In experiments on MgSe (Fm-3m), the density is 4.21 g/cm³ (rock salt) and a = 5.46 Å (rock salt, 300 K, X-ray diffraction). At the DFT-PBEsol level, rock-salt MgSe (space group Fm-3m) shows a ρ<sub>calc</sub> of 4.243 g/cm^3, an average nearest-neighbor distance of 2.724 angstrom, a lattice parameter a of 5.448 angstrom and an average nearest-neighbor distance at the 6-coordinate Mg site of 2.724 angstrom. At the DFT-PBE level, Pb3SeTe2 (space group P3m1) shows a ρ<sub>calc</sub> of 5.988 g/cm^3, an average nearest-neighbor distance of 3.013 angstrom, a lattice parameter a of 4.481 angstrom, a c-axis lattice parameter of 15.24 angstrom and an average nearest-neighbor distance at the 4-coordinate Pb site of 3.145 angstrom. According to DFT (LDA), Al2PAs (space group P-4m2) has a ρ<sub>calc</sub> of 3.139 g/cm^3, an average nearest-neighbor distance of 2.382 angstrom, a lattice parameter a of 3.911 angstrom, a c-axis lattice parameter of 5.528 angstrom and a minimum Al–neighbor distance d<sub>min</sub> of 2.369 angstrom. At the DFT-PBEsol level, InAlBi2 (space group R-3m) shows a ρ<sub>calc</sub> of 8.374 g/cm^3, an average nearest-neighbor distance of 2.978 angstrom, a lattice parameter a of 4.231 angstrom, a c-axis lattice parameter of 21.48 angstrom and an average nearest-neighbor distance at the 6-coordinate Bi site of 3.032 angstrom. At the DFT-PBEsol level, LiInCo<sub>2</sub>O<sub>4</sub> (space group C2/m, #12) shows a ρ<sub>calc</sub> of 6.449 g/cm^3, an average nearest-neighbor distance of 2.065 angstrom, a lattice parameter a of 10.09 angstrom, a lattice constant b of 3.073 angstrom, a c-axis lattice parameter of 5.090 angstrom and an angle between the a and c axes of the conventional cell of 97.96 °. According to DFT-PBEsol, Pb<sub>2</sub>ZrTiO<sub>6</sub> (space group P4mm, #99) has a ρ<sub>calc</sub> of 7.968 g/cm^3, an average nearest-neighbor distance of 2.038 angstrom, a lattice parameter a of 5.634 angstrom, a c-axis lattice parameter of 4.264 angstrom and a minimum Pb–neighbor distance d<sub>min</sub> of 2.522 angstrom. At the PBE+D3(BJ) level, ZrPtS<sub>4</sub> (space group P3m1, #156) shows a ρ<sub>calc</sub> of 5.635 g/cm^3, an average nearest-neighbor distance of 2.472 angstrom, a lattice parameter a of 3.588 angstrom, a c-axis lattice parameter of 10.96 angstrom and an average nearest-neighbor distance at the 6-coordinate Zr site of 2.548 angstrom. At the DFT-PBE level, Ga2NP (space group P3m1) shows a ρ<sub>calc</sub> of 4.743 g/cm^3, an average nearest-neighbor distance of 2.090 angstrom, a lattice parameter a of 3.554 angstrom, a c-axis lattice parameter of 5.903 angstrom and an average nearest-neighbor distance at the 4-coordinate P site of 2.303 angstrom. At the r2SCAN+D3(BJ) level, B6N5Sb (space group Amm2) shows a ρ<sub>calc</sub> of 3.351 g/cm^3, an average nearest-neighbor distance of 1.504 angstrom, a lattice parameter a of 6.620 angstrom, a lattice constant b of 2.634 angstrom, a c-axis lattice parameter of 14.59 angstrom and an average nearest-neighbor distance at the 3-coordinate Sb site of 1.970 angstrom. According to DFT-PBE, Ga<sub>6</sub>As (space group R-3m, #166) has a ρ<sub>calc</sub> of 4.847 g/cm^3, an average nearest-neighbor distance of 2.454 angstrom, a lattice parameter a of 8.203 angstrom, a c-axis lattice parameter of 17.40 angstrom and an average nearest-neighbor distance at the 6-coordinate Ga site of 2.621 angstrom. In the lab, NbN (phase not stated) shows a density of 8470 kg/m³. At the DFT-PBEsol level, NbN (space group I41md) shows a ρ<sub>calc</sub> of 8.335 g/cm^3, an average nearest-neighbor distance of 2.205 angstrom, a lattice parameter a of 2.885 angstrom, a c-axis lattice parameter of 10.24 angstrom and an average nearest-neighbor distance at the 6-coordinate N site of 2.219 angstrom. At the DFT-PBEsol level, InAlO<sub>3</sub> (space group R3m, #160) shows a ρ<sub>calc</sub> of 5.558 g/cm^3, an average nearest-neighbor distance of 1.973 angstrom, a lattice parameter a of 3.282 angstrom, a c-axis lattice parameter of 36.47 angstrom and an average first-shell bond length around the In site of 2.131 angstrom. At the rev-vdW-DF2 level, Sn<sub>4</sub>SeTe<sub>7</sub> (space group P3m1, #156) shows a ρ<sub>calc</sub> of 6.462 g/cm^3, an average nearest-neighbor distance of 3.041 angstrom, a lattice parameter a of 4.134 angstrom, a c-axis lattice parameter of 25.12 angstrom and an average nearest-neighbor distance at the 6-coordinate Sn site of 3.075 angstrom. According to DFT-PBE, Ir2HfWO8 (space group Pmmm, No. 47) has a ρ<sub>calc</sub> of 10.41 g/cm^3, an average nearest-neighbor distance of 2.010 angstrom, a lattice parameter a of 3.153 angstrom, a lattice constant b of 6.615 angstrom, a c-axis lattice parameter of 6.689 angstrom and an average nearest-neighbor distance at the 6-coordinate Hf site of 2.065 angstrom. In the lab, WN (phase not stated) shows a density of 15940 kg/m³. At the DFT-PBE level, WN (space group P63mc) shows a ρ<sub>calc</sub> of 16.00 g/cm^3, an average nearest-neighbor distance of 2.170 angstrom, a lattice parameter a of 5.724 angstrom, a c-axis lattice parameter of 5.788 angstrom and an average nearest-neighbor distance at the 6-coordinate W site of 2.199 angstrom. According to DFT-PBE, AuSbSn<sub>2</sub> (space group P-3m1, #164) has a ρ<sub>calc</sub> of 8.467 g/cm^3, an average nearest-neighbor distance of 2.958 angstrom and a lattice parameter a of 4.399 angstrom. According to DFT-PBE, Pt3P2Se2 (space group I213) has a ρ<sub>calc</sub> of 8.119 g/cm^3, an average nearest-neighbor distance of 2.291 angstrom, a lattice parameter a of 8.701 angstrom and an average nearest-neighbor distance at the 6-coordinate P site of 2.558 angstrom. At the PBE+D3(BJ) level, Sb2SiSn (space group R3m, #160) shows a ρ<sub>calc</sub> of 4.714 g/cm^3, an average nearest-neighbor distance of 2.658 angstrom, a lattice parameter a of 4.134 angstrom, a c-axis lattice parameter of 27.86 angstrom and an average nearest-neighbor distance at the 3-coordinate Sn site of 2.856 angstrom. At the DFT-PBE level, HgZnS2 (space group P3m1) shows a ρ<sub>calc</sub> of 5.858 g/cm^3, an average nearest-neighbor distance of 2.418 angstrom, a lattice parameter a of 4.019 angstrom, a c-axis lattice parameter of 6.688 angstrom and an average nearest-neighbor distance at the 4-coordinate S site of 2.482 angstrom. According to rev-vdW-DF2, W<sub>3</sub>MoS<sub>8</sub> (space group P-6m2, #187) has a ρ<sub>calc</sub> of 6.970 g/cm^3, an average nearest-neighbor distance of 2.415 angstrom, a lattice parameter a of 3.169 angstrom, a c-axis lattice parameter of 24.76 angstrom and an average nearest-neighbor distance at the 3-coordinate S site of 2.415 angstrom. At the DFT-PBEsol level, IrCu (space group Pm-3m, #221) shows a ρ<sub>calc</sub> of 16.70 g/cm^3, an average nearest-neighbor distance of 2.547 angstrom, a lattice parameter a of 2.941 angstrom and a minimum Ir–neighbor distance d<sub>min</sub> of 2.547 angstrom. According to DFT-PBE, Pd<sub>2</sub>Pb (space group P6<sub>3</sub>/mmc, #194) has a ρ<sub>calc</sub> of 12.01 g/cm^3, an average nearest-neighbor distance of 2.879 angstrom, a lattice parameter a of 5.493 angstrom, a c-axis lattice parameter of 17.79 angstrom and an average nearest-neighbor distance at the 16-coordinate Pb site of 3.246 angstrom. According to rev-vdW-DF2, W<sub>2</sub>Nb<sub>2</sub>SeTe<sub>7</sub> (space group P3m1, #156) has a ρ<sub>calc</sub> of 8.321 g/cm^3, an average nearest-neighbor distance of 2.741 angstrom, a lattice parameter a of 3.561 angstrom, a c-axis lattice parameter of 27.72 angstrom and an average nearest-neighbor distance at the 6-coordinate Nb site of 2.790 angstrom. At the DFT-PBE level, MgW<sub>2</sub> (space group Fd-3m, #227) shows a ρ<sub>calc</sub> of 11.86 g/cm^3, an average nearest-neighbor distance of 2.842 angstrom, a lattice parameter a of 7.600 angstrom and an average nearest-neighbor distance at the 6-coordinate W site of 2.687 angstrom. According to DFT-PBEsol, RbGaOSe (space group Pmm2, #25) has a ρ<sub>calc</sub> of 4.453 g/cm^3, an average nearest-neighbor distance of 2.246 angstrom, a lattice parameter a of 3.335 angstrom, a lattice constant b of 3.996 angstrom, a c-axis lattice parameter of 7.001 angstrom and an average nearest-neighbor distance at the 2-coordinate Rb site of 2.686 angstrom. At the DFT-r2SCAN level, Sc<sub>3</sub>Ge<sub>2</sub>N<sub>3</sub>O<sub>4</sub> (space group I-4m2, #119) shows a ρ<sub>calc</sub> of 5.055 g/cm^3, an average nearest-neighbor distance of 1.956 angstrom, a lattice parameter a of 3.669 angstrom, a c-axis lattice parameter of 18.85 angstrom and an average nearest-neighbor distance at the 5-coordinate Ge site of 1.858 angstrom. Measurements on H2MnO2 (P-3m1) find a density of 3.26 g/cm³ (298 K) and a = 3.34 Å (brucite type). At the rev-vdW-DF2 level, brucite-type H<sub>2</sub>MnO<sub>2</sub> (remark: not the ground state) shows a ρ<sub>calc</sub> of 3.343 g/cm^3, an average nearest-neighbor distance of 1.223 angstrom, a lattice parameter a of 3.324 angstrom, a c-axis lattice parameter of 4.618 angstrom and an average nearest-neighbor distance at the 6-coordinate Mn site of 2.198 angstrom. At the DFT-r2SCAN level, HfZrH<sub>4</sub> (space group Fd-3m, #227) shows a ρ<sub>calc</sub> of 8.480 g/cm^3, an average nearest-neighbor distance of 2.044 angstrom and a lattice parameter a of 9.501 angstrom. According to DFT-PBEsol, NdRh3C (space group Pm-3m) (-1.5% biaxial strain in the (001) plane) has a ρ<sub>calc</sub> of 10.80 g/cm^3, an average nearest-neighbor distance of 2.237 angstrom, a shortest bond length from Nd to its first coordination sphere of 2.905 angstrom, a maximum distance from Nd to its first-shell neighbors of 2.951 angstrom and a lattice strain Δd/d<sub>0</sub> of the (001) planes of 1.570 %. According to DFT-PBE, RuNiSi4 (space group P4/mmm) has a ρ<sub>calc</sub> of 5.283 g/cm^3, an average nearest-neighbor distance of 2.376 angstrom, a lattice parameter a of 3.880 angstrom, a c-axis lattice parameter of 5.681 angstrom and an average nearest-neighbor distance at the 8-coordinate Ni site of 2.361 angstrom. According to DFT-r2SCAN, Y3TlP4 (space group Pm-3m) has a ρ<sub>calc</sub> of 5.333 g/cm^3, an average nearest-neighbor distance of 2.850 angstrom, a lattice parameter a of 5.701 angstrom and an average nearest-neighbor distance at the 6-coordinate Tl site of 2.850 angstrom. At the DFT-PBEsol level, ZrHf<sub>3</sub>O<sub>8</sub> (space group C222, #21) shows a ρ<sub>calc</sub> of 7.447 g/cm^3, an average nearest-neighbor distance of 2.061 angstrom, a lattice parameter a of 5.652 angstrom, a lattice constant b of 10.54 angstrom, a c-axis lattice parameter of 5.652 angstrom and an average nearest-neighbor distance at the 6-coordinate Hf site of 2.083 angstrom.